According to DFT-r2SCAN, LaLuY2O6 in Pm (-0.5% uniaxial strain along [100]) has a low-frequency dielectric constant of 20.0.
According to DFT-PBEsol, rutile (TiO$_{2}$) (remark: doubtful: two programs disagree under PBEsol) has a low-frequency dielectric constant of 641.0. When it is measured, the static permittivity is 114 (rutile, powder state).